Simulation summary

Formula	Space group	Case	Functional	Remark	Result
sulfur on the oxygen site near the a-HfO₂/1L-MoS₂ interface	-	3-coordinated site (all Hf) in amorphous HfO₂, 0.9 Å away from interface 2	HSE06+D3(BJ)	one site in one model; a metastable level; includes a wider rearrangement of the stack; not converged with the cell's size; this method missed its lab check	(+4/+3) charge transition level above the VBM of monolayer MoS₂ 1.48 eV; depth of the (+4/+3) trap level below the conduction band edge of monolayer MoS₂ 0.64 eV; trap energy ET − EV for the +4/+3 transition, with respect to the a-HfO₂ valence band 2.39 eV; (+4/+3) charge transition level below the CBM of amorphous HfO₂ 3.17 eV
cyclo[C(CH)CCHCHCH](ads) on Ni₂Al₃(101̄1), Al-terminated	-	-	rev-vdW-DF2	-	minimum bond length from adsorbed-species carbon to surface aluminum 2.00 Å; r_max(C–C), adsorbate-internal bonds 1.47 Å
Ti₅Si₃ (pentatitanium trisilicide)	P6₃/mcm, no. 193	boron trapped by the silicon vacancy, relative to the defect-free crystal, B adjacent to 9 Ti, B₂H₆ as B source and H₂ as by-product, pure Si as reservoir for the removed Si	RPBE on rescaled r2SCAN geometries	not checked against measurements	E_sol (no ZPE) 1.35 eV; ΔE_sol (with r2SCAN ZPE correction) 0.99 eV
Ga3AlP4	P-43m	interstitial Mn, an ordered alloy	HSE06 hybrid DFT	a lower state may be missing; less sure for a partly filled d or f shell; this method missed its lab check	(+1/+2) double donor level above the valence band 1.32 eV; (+1/+2) double donor level below the conduction band 0.96 eV; (0/+1) donor level above the valence band 1.98 eV; (0/+1) donor level below the conduction band 0.31 eV
bare Pt(111)	-	band of the antisymmetric Ru-O stretch of O bonded to Pt and Ru (one mode per cell) at the reacting site after the step RuO4 → RuO3* + O*, 1.1 nm² cell	r2SCAN+rVV10	the product may have lower forms	average length of the stretching bonds 1.783 Å; longitudinal Cartesian force constant between the bonded atoms 24.4 eV/Å²
gas-phase ligand exchange between Hf(CH₃)₂F₂ and Al(CH₃)₃ to form Hf(CH₃)₃F and Al(CH₃)₂F	-	-	ωB97M-V//ωB97X-D3(BJ)	not checked against measurements	enthalpy of reaction at 298 K 34.3 kJ mol⁻¹; reaction free energy ΔG at 100 °C and 1 bar 26.8 kJ mol⁻¹; reaction free energy ΔG at 200 °C and 1 bar 24.9 kJ mol⁻¹; reaction free energy ΔG at 300 °C and 1 bar 23.0 kJ mol⁻¹; reaction free energy ΔG at 400 °C and 1 bar 21.1 kJ mol⁻¹
bixbyite In2O3	Ia-3	Ga on In's site next to a vacancy of In, in its lowest form at each charge	HSE06 hybrid DFT	the supercell may bias an open shell's anisotropy; not checked against measurements	lowest (most negative or least positive) strain derivative of the formation energy among defect orientations, (001) biaxial tension, q = 0 44 meV/%; maximum dE_f/dε over defect orientations for biaxial tensile strain in the (001) plane, charge state 0 69 meV/%; rate of change of the formation energy with uniaxial-stress tensile strain along [110], q = 0, lowest value over orientations -25 meV/%; strain derivative of the defect formation energy for uniaxial stress along [110] (tensile strain positive), charge state 0, maximum over defect orientations 69 meV/%
beta-Si3N4	P63/m	C on Si's site next to Ti on Si's site, charge -1, spin 1/2, about Cs symmetry, nucleus: Ti with 5 N at 1.93 to 2.42 Å, part of the defect and with the most spin	DD-PBE0 on HSE06 geometries	-	Voronoi atomic spin population ρ 0.869 electrons
HfZrO₄ (HZO)	Pc, no. 7	lanthanum–lanthanum complex (La(Zr)–La(Zr)), polar orthorhombic phase, Hf and Zr in alternate (001) planes, charge -1, spin 1/2, about C1 symmetry, nucleus: La with 8 O at 2.23 to 2.97 Å, part of the defect, 5.79 Å from the atom with the most spin	DD-PBE0 on HSE06 geometries	this charge is never the stable one	Voronoi atomic spin population ρ 0.000 electrons
monoclinic ZrO2	P21/c	Nb on Zr's site next to interstitial O, charge 0, spin 1/2, about C1 symmetry, nucleus: Zr with 8 O at 2.07 to 2.36 Å, 2.12 Å from the atom with the most spin	r2SCAN on HSE06 geometries	this charge is never the stable one; the isotropic part lacks core polarization; in a test radical the isotropic part was over 25% off the all-electron value	⁹¹Zr anisotropic hyperfine coupling constant b (A∥ = a + 2b) 0.38 MHz
amorphous In-Ga-Zn oxide (In:Ga:Zn = 3:2:1)	-	O atom (bonded to 2 In and 2 Ga; 3.90 Å from the defect) at an O vacancy holding one H (charge -1; as H on metal; the missing O was bonded to 1 In, 1 Ga and 1 Zn; nearest metals In at 1.9 Å, Ga at 2.0 Å, Zn at 2.4 Å, In at 2.5 Å and Ga at 3.0 Å)	r2SCAN meta-GGA	not checked against measurements; a learned potential made the glass; it may ionize in a larger cell; metals trap two of the electrons, and in HSE06 such forms are almost never as stable as charge +1; includes a lasting rearrangement of the glass; without the cell's charged background, about 0.2 eV higher per unit of positive charge; with the core hole its sign may differ	initial-state contribution to the O 1s binding energy shift from the average over O atoms in the defect-free film 0.34 eV; initial-state contribution to the O 1s binding energy shift, referenced to the same atom with no defect present -0.15 eV
amorphous 2:1:3 indium-gallium-zinc oxide	-	O atom (bonded to 3 In and 1 Zn; 2.68 Å from the defect) at interstitial H (charge -1; as H on metal; nearest metals In at 1.8 Å, Ga at 1.9 Å, Zn at 2.5 Å, Zn at 3.2 Å and In at 3.3 Å)	LAK on r2SCAN geometries	such values missed their lab check; a learned potential made the glass; usually not the lowest form at this charge; includes a lasting rearrangement of the glass; the sign means little, as η is near 1	¹⁷O NMR quadrupolar coupling parameter C_Q -2.84 MHz
Mn-doped SiGe (F-43m, 7.3×10²⁰ cm⁻³, 3.12% of Ge sites substituted)	-	ordered-alloy model without spin-orbit coupling, periodic arrangement of neutral dopant atoms, undoped bulk r2SCAN cell dimensions	HSE06 on r2SCAN geometries	not checked against measurements; a negative gap means that bands overlap	calculated HOMO–LUMO gap of the doped supercell over the sampled k-points -0.456 eV
Sn at the [11̄00](112̄4) STGB in hcp Ru (tilt axis [11̄00], boundary plane (112̄4))	-	area per solute atom of 0.65 nm²	r2SCAN meta-GGA	only its sign was checked against measurements; the host has moments that may be an artifact	Rice-Wang embrittlement energy per solute atom, signed negative for embrittlers and positive for cohesion enhancers, solute at its lowest-energy site on either fracture surface -2.03 eV; work of separation with solute minus that without, per area (solute at the most stable site of either fracture surface) -0.50 J/m2
Zr diffusion along the Σ11 (113)[1-10] symmetric tilt grain boundary in fcc Rh	-	-	r2SCAN meta-GGA	this method missed its lab check	activation energy Q for diffusion parallel to [11̄0], incl. any defect formation 2.43 eV; activation energy Q for diffusion parallel to [332̄], incl. any defect formation 3.17 eV; activation energy difference relative to bulk diffusion, along the easiest direction -1.04 eV; lowest grain-boundary diffusion activation energy relative to bulk, including the segregation energy -1.32 eV
amorphous Ga-Zn-O with Ga:Zn = 5:1	-	Ga atom (bonded to 4 O; 3.11 Å from the defect) at interstitial H (charge -1; as H on metal; nearest metals Ga at 1.6 Å, Ga at 1.7 Å, Ga at 2.8 Å, Ga at 3.0 Å and Ga at 3.1 Å)	HSE06 on r2SCAN geometries	such values missed their lab check; a learned potential made the glass; usually not the lowest form at this charge	gallium-71 quadrupolar coupling C_Q 23.1 MHz
Nb-doped ZnO (P63mc, 1.39% of Zn sites substituted, 5.9×10²⁰ cm⁻³)	-	supercell with periodic neutral dopants, lattice constants from r2SCAN for the undoped host, m site, no spin-orbit	r2SCAN meta-GGA	not checked against measurements; another form is close in energy, and other methods may prefer it	second-lowest minority-spin Nb d conduction-band level, mean energy above the VBM 4.24 eV; lower edge of the second-lowest minority-spin Nb d band in the conduction band relative to the VBM 3.76 eV; top of the second-lowest minority-spin Nb d level in the conduction band above the valence band edge 4.76 eV; niobium (Nb) d level filling, second-lowest minority-spin level in the conduction band 0.0 %; Nb projection of the second-lowest Nb d level in the minority-spin conduction band 48 %
interstitial Co atom in Si-rich hydrogenated amorphous silicon nitride (a-SiN:H) containing 13 at.% H	-	ground-state site in each structural model, averaged over models	DD-PBE0 on r2SCAN geometries	not checked against measurements; the glass is a bond-switching model; this method may prefer other sites	(0/+1) donor level above the valence band 1.83 eV; (-1/0) acceptor level above the valence band 1.96 eV
gaseous Ti(SH)	-	name: (sulfanyl)titanium	binary-encounter-Bethe (BEB) theory on G0W0 levels//ωB97X-D3(BJ)	not checked against measurements	total ionisation cross section σ_ion for 8 eV electrons 0.262 Å²; total ionisation cross section σ_ion for 10 eV electrons 1.07 Å²; total ionisation cross section σ_ion for 12 eV electrons 2.33 Å²; total ionisation cross section σ_ion for 15 eV electrons 4.06 Å²; total ionisation cross section σ_ion for 20 eV electrons 6.23 Å²; total ionisation cross section σ_ion for 30 eV electrons 8.62 Å²
amorphous In-Ga oxide (In:Ga = 3:1)	-	O atom (bonded to 3 In and 1 Ga; 3.12 Å from the defect) at an O vacancy with one H 2.6 Å away (charge -1; as H on metal; the missing O was bonded to 3 In; the metals nearest to the vacant site are In at 1.6 Å, In at 2.2 Å, In at 2.5 Å, In at 2.8 Å and Ga at 3.0 Å)	r2SCAN meta-GGA	such values missed their lab check; a learned potential made the glass; it may ionize in a larger cell; metals trap two of the electrons, and in HSE06 such forms are almost never as stable as charge +1	¹⁷O NMR quadrupolar coupling parameter C_Q 2.88 MHz; quadrupolar asymmetry 0.71
ZrN	Fm-3m	added Cd atom, having taken the site of one N, which it pushed off	r2SCAN meta-GGA	-	Cd Bader charge -0.80 e; atomic magnetic moment of cadmium 0 Bohr magnetons; defect relaxation volume 28.8 Å^3; minimum Cd-N distance 2.05 Å; minimum Cd-Zr distance 2.49 Å
Bi3SbTe6	R-3m	Se on Te's site, an ordered alloy, on the 3a site with 6 Bi neighbours at a mean 3.26 Å, in the growth that favours it most, with chemical potentials relative to the elements of -0.37 eV for Se and 0 eV for Te	r2SCAN+rVV10 with HSE06 band edges	not checked against measurements	ΔEf(q = 0) with the Fermi energy at the VBM 0.10 eV; defect formation energy at mid-gap 0.10 eV
Mo(N(CH₃)₂)4* → Mo(N(CH₃)₂)3* + N(CH₃)₂* on Al-precovered Mo(110) (14.3 Al nm⁻²)	-	slab area 1.75 × 10⁻¹⁴ cm² per cell	harmonic transition-state theory on rev-vdW-DF2	this method missed its lab check on clean surfaces' barriers; the path may rise further; only an estimate, as no saddle converged; may be too fast, as any rise to the separated fragments isn't counted	log10 k_fwd (s⁻¹) at 200 °C 6.8; log10 k_fwd (s⁻¹) at 300 °C 7.7; log10 k_fwd (s⁻¹) at 400 °C 8.4; log10 of the reaction probability per incident gas molecule at 300 °C -1.5
hydroxylated m-HfO₂(1̄11) (2.3 terminal OH and 2.3 μ-OH per nm²)	-	band of the O-H stretch of OH bonded to Hf (one mode per cell) at the reacting site before the step O-H* + InMe3 → O-InMe2* + CH4, computational cell 1.3 nm² in area	r2SCAN+rVV10	such values missed their lab check in r2SCAN+rVV10	harmonic vibrational wavenumber ν̃ 3809 cm⁻¹; anharmonic frequency (Morse estimate) 3623 cm⁻¹; harmonic frequency with H replaced by D 2772 cm⁻¹